DFT results

## Cr23C6-type Co23B6, Ni_Co (next to 4 Co), on 1 of 23 sublattice sites
PBEsol results
density of states within about 0.4 eV of the Fermi energy: 1.127 states/eV per atom
near-EF spin polarization: -53.78 %
total spin magnetic moment of the cell: 26.2 μB
max. atomic spin moment ms: 1.884 μB

## Ti2TaNbRu4 (R-3m), Ru_Ta^×, supercell size: 32 atoms
r2SCAN+rVV10 results
density of states within about 0.4 eV of the Fermi energy: 0.722 states/eV per atom

## Hf7TiC4N4 (Pmm2), N_i^×, supercell size: 32 atoms
PBE results
density of states within about 0.4 eV of the Fermi energy: 0.230 states/eV per atom

## rocksalt titanium nitride, H_i^×, supercell size: 32 atoms
LAK results
density of states within about 0.4 eV of the Fermi energy: 0.386 states/eV per atom

## InGa3PBiSb2 (Cm)
PBEsol results
density of states within about 0.4 eV of the Fermi energy: 0.086 states/eV per atom

## SnSiGe2 (R3m)
PBE results
density of states within about 0.4 eV of the Fermi energy: 0.071 states/eV per atom

## NbSeTe (Cm), neutral Se-on-Te antisite (site 1 of 3), 27-atom cell
PBEsol results
density of states within about 0.4 eV of the Fermi energy: 0.431 states/eV per atom

## Ta5NbN6 (Cm), neutral Ta vacancy (site 2 of 4), 24-atom cell
PBE results
density of states within about 0.4 eV of the Fermi energy: 0.249 states/eV per atom